| Crystal | Case | Functional | Remark | Result |
|---|---|---|---|---|
| NH3* + Cl* → NH2* + HCl* on the Si-terminated TiSi(210) surface (b < c < a) | - | rev-vdW-DF2 | this method missed its lab check; a lower minimum lies just before the saddle | E_TS − E_IS, with the reactants adsorbed separately as the initial state 1.75 eV |
| the gas-phase protolysis RuF5 + N2H4 → Ru(NH2NH)F4 + HF | - | transition-state theory with Eckart tunneling on PBE0-D3(BJ)//ωB97X-D3(BJ) | the same calculation in ωB97M-V missed its lab check on rates; in ωB97M-V at 300 °C it's limited by collisions, so only an upper bound; needs a change of spin, so may be far slower; overstated, as the saddle lies below the reactants | quartet-channel log₁₀[k_HPL/(cm³ molecule⁻¹ s⁻¹)] at 100 °C -9.4; quartet-channel log₁₀[k_HPL/(cm³ molecule⁻¹ s⁻¹)] at 200 °C -9.3; quartet-channel log₁₀[k_HPL/(cm³ molecule⁻¹ s⁻¹)] at 300 °C -9.3; quartet-channel log₁₀[k_HPL/(cm³ molecule⁻¹ s⁻¹)] at 400 °C -9.2 |
| OH-terminated amorphous HfO2 (6.7 OH nm⁻²) | reaction O-H* + Hf(NMe2)4 → O-Hf(NMe2)3* + HNMe2 (Hf(NMe2)4 = tetrakis(dimethylamido)hafnium) at a full inhibitor layer of bis(dimethylamino)dimethylsilane (bound by SiMe2(NMe2)2 + H* → SiC4H12N* + C2H7N; 1.7 per nm²), slab cell with a surface area of 1.19 nm² | r²SCAN+rVV10 | includes a rearrangement of the surface; one patch of a glass that a learned potential made | Bader charge on the reacting O atom in the transition state -1.34 e; Bader charge on the reacting H atom in the transition state 0.57 e; Bader charge on the reacting Hf atom in the transition state 2.49 e; Bader charge on the reacting N atom in the transition state -1.25 e |
| O2 adsorbed on bare θ-TaN(0001), ending in Ta | coverage 1.12 per nm², reacted: split into 2 × O (on Ta), 1 O-O bond opened | r²SCAN+rVV10 | the surface is metastable, as it has a lower form | min. d(O–Ta), adsorbate O to surface Ta 2.01 Å |
| a-InGaZnO (In:Ga:Zn = 2:1:1) | O atom (bonded to 2 In and 1 Ga; 3.48 Å from the defect) at interstitial H (charge +1; as a hydroxyl; nearest metals Zn at 2.6 Å, In at 2.6 Å, In at 2.6 Å, Zn at 3.0 Å and Ga at 3.0 Å) | LAK on r²SCAN geometries | such values missed their lab check; a learned potential made the glass | ¹⁷O QCC (C_Q) 4.66 MHz |
| MoS2 in the monolayer limit | one impact of a neutral 75 eV Ar atom, incident along the normal, aimed at a point 0.1 Å from the middle of the widest gap between the top atoms, on a line that passes 1.73 Å from S at the top and 1.87 Å from S at the top, slab at 0 K, at the moment of the greatest force on the projectile | PBEsol on r²SCAN geometries | not checked against measurements; one trajectory, not a mean | potential energy change ΔE_pot from the resting slab and far-off projectile 11.90 eV |
| low-density a-InGaZnO4 (ρ = 5.53 g/cm³) | Ga atom (bonded to 4 O; 3.89 Å from the defect) at an O vacancy holding one H (charge -1; as H on metal; the missing O was bonded to 1 In and 2 Ga; nearest metals Ga at 1.6 Å, In at 2.3 Å, Ga at 2.6 Å, Zn at 3.5 Å and Ga at 3.5 Å) | DFT (r2SCAN) | not checked against measurements; a learned potential made the glass; metals trap two of the electrons, and in HSE06 such forms are almost never as stable as charge +1; includes a lasting rearrangement of the glass; without the cell's charged background, about 0.2 eV higher per unit of positive charge; with the core hole its sign may differ | initial-state Ga 1s core-level shift (CLS) from the mean Ga binding energy in the defect-free film 0.32 eV; initial-state Ga 1s core-level binding energy shift relative to the same atom in the defect-free structure 0.07 eV |
| Mg-doped rocksalt ZnO with 25% of the cation sites substituted | fully relaxed Zn36Mg12O48 supercell, one special quasi-random structure | r²SCAN+rVV10 | - | volume per cation 19.06 Å^3 |